Computed values

SnSi4Ge5 (space group R3m), -0.75% biaxial strain in the (0001) plane | PBEsol | a-axis lattice constant 3.961 Å | unit-cell parameter c 49.27 Å | density ρ 4.423 g/cc | mean NN distance 2.411 Å | minimum first-shell distance around Sn 2.535 Å | distance from tin to the furthest atom in its first coordination sphere 2.632 Å
hexagonal YCd₂InO₅ (space group P6₃/mmc) | r2SCAN | cell volume per atom 15.3 Å³/atom
rhombohedral SrCd₄S₅ (space group R-3m), P = 3 GPa | PBEsol | a-axis lattice constant 3.875 Å | unit-cell parameter c 46.67 Å | density ρ 5.726 g/cc | mean NN distance 2.704 Å | minimum first-shell distance around S 2.674 Å | distance from sulfur to the furthest atom in its first coordination sphere 2.868 Å
In3Ga2AlP6 (space group P3m1) | PET-OMat-S+D3(BJ) (machine-learned potential) | Hill-averaged shear modulus G_H 36.80 GPa | Young's modulus E in the Hill approximation 94.30 GPa | elastic modulus C11 121.8 GPa | elastic modulus C12 50.92 GPa | elastic modulus C13 37.20 GPa | elastic modulus C33 153.3 GPa
orthorhombic TaTi₃Si₂Ge₂ (space group Pmmm), ε_[010] = +1.5%, uniaxial | PBE | near-Fermi-level density of states (DOS, window half-width ≈ 0.2 eV) 0.625 states/eV per atom | strain energy E_s 1.229 meV/atom | applied uniaxial stress (σ > 0 for tension) 1.896 GPa
Hg5SSe4 (space group R3m), +2% uniaxial strain along [0001] | PET-MAD-S 1.6 (machine-learned potential) | cell volume per atom 29.2 Å³/atom
monoclinic Sn₂OH₂ (space group C2/m) | r2SCAN (remark: doubtful: it includes the strain energy of another functional's geometry) | formation energy from the elements -0.28 eV per atom
tetragonal Cs₂SnZnBr₆ (space group I4/m) | PBE | conduction-band effective mass 0.25 m₀
SnPtS2Se2, sheet, +2% uniaxial strain in its plane, at right angles to a shortest lattice vector | r2SCAN | resulting in-plane strain in the transverse direction -0.388 %
tetragonal ordered Si₀.₅Ge₀.₅O₂ (space group I4₁md), under uniaxial strain of +2% in the [001] direction, other dimensions fixed | PBEsol+D3(BJ) | strain energy E_s 6.390 meV/atom | applied uniaxial stress (σ > 0 for tension) 12.09 GPa
tetragonal PbTiO3 (space group P4mm), -3.6% biaxial strain in the (001) plane | HSE06 | calculated electronic band gap 3.02 eV
Mo3ReTe8 (space group Pmm2) | rVV10 | near-Fermi-level density of states (DOS, window half-width ≈ 0.4 eV) 0.258 states/eV per atom